crystal & space group & method & distance to the next valence band [eV] \\
\hline
CsHgAsO4 & P-1, #2 & r2SCAN meta-GGA & 0.21 \\
Na3CeSc3Se8 & R-3m, #166 & r²SCAN+rVV10 & 0.00 \\
Rb5Au3O2 & Pbam, #55 & r²SCAN+rVV10 & 0.00 \\
Cs2BeGeO4 & Fddd, #70 & r2SCAN meta-GGA & 0.00 \\
RbAuSe2S & C2/c, #15 & r²SCAN+rVV10 & 0.20 \\
NaLuGeO4 & Pnma & r2SCAN meta-GGA & 0.00 \\
KSr2IrH8 & P-3m1, #164 & r2SCAN meta-GGA & 2.30 \\
Ca2ZrTiO6 & P2_1/c, #14 & r2SCAN meta-GGA & 0.00 \\
CsNa2SbBr6 & R3, #146 & r²SCAN+rVV10 & 0.57 \\
Rb2PdBr4Cl2 & I4/mmm, #139 & r²SCAN+rVV10 & 0.33 \\
Ba2LaGaTe5 & Cmc2_1, #36 & r²SCAN+rVV10 & 0.00 \\
Ag2IBr & I-42d & r²SCAN+rVV10 & 0.00 \\
TlTeS3 & C2/m & r²SCAN+rVV10 & 0.56 \\
RuBi4I2 & I4/m & r²SCAN+rVV10 & 0.16 \\
C10H12N2O10Zn2 & P2_1/c, #14 & r²SCAN+rVV10 & 0.00 \\
Rb2Na3InBr6 & C2/m & r²SCAN+rVV10 & 1.31 \\
KTlSiS3 & C2/m, #12 & r²SCAN+rVV10 & 0.21 \\
Li2NiH6 & Fm-3m, #225 & r2SCAN meta-GGA & 0.28 \\
RbAgMg2F6 & P4/mmm, #123 & r2SCAN meta-GGA & 0.05 \\
LiZn4As3 & R-3m, #166 & r2SCAN meta-GGA & 0.00 \\
FrRh5S8 & C2/m, #12 & r2SCAN meta-GGA & 0.05 \\
LaNb(PO4)2(SO4) & Cc, #9 & r2SCAN meta-GGA & 0.17 \\
C17H18N2O & P-1, #2 & r²SCAN+rVV10 & 0.04 \\
Bi2ZnTiO6 & P4mm, #99 & r2SCAN meta-GGA & 0.00 \\
Tl3O(OH) & C2/m, #12 & r²SCAN+rVV10 & 0.38 \\
Tl2CeCl6 & P21/c & r²SCAN+rVV10 & 0.00 \\
C11H16O5 & P-1, #2 & r²SCAN+rVV10 & 0.07 \\
KTlCdGeTe4 & I222, #23 & r²SCAN+rVV10 & 0.24 \\
Rb4US5 & I4, #79 & r²SCAN+rVV10 & 0.45 \\
C22H16Ag4N14O12 & P-1 & r²SCAN+rVV10 & 0.10 \\
C8H7NO3 & Pc, #7 & r²SCAN+rVV10 & 0.00 \\
Sc2H2Br3Cl & P3m1, #156 & r²SCAN+rVV10 & 0.37 \\